DFT results

InPSe₂S₂ [P1, triclinic], wavelength: 2090
functional: at 2090 nm, r2SCAN carried to HSE06's gap by Miller's rule
maximum phase-matched effective nonlinear coefficient at 2090 nm: 25.13 pm/V
NLO FOM d²/n³ (phase-matched, 2090 nm): 50.32 pm²/V²
powder SHG coefficient at 2090 nm: 32.57 pm/V
d_max at 2090 nm for E(2ω) ∥ E(ω): 63.99 pm/V